{"formula": "tetragonal Fr2PbCl4", "sg": "I4/mmm", "xc": "r²SCAN", "min. optical phonon freq. at Γ (imag. as negative) [cm-1]": 20.53}
{"formula": "Heusler MnCo2Sn", "case": "biaxial ε∥ = +1.5%, (001) plane", "xc": "GGA-PBEsol", "min. optical phonon freq. at Γ (imag. as negative) [cm-1]": 197.7}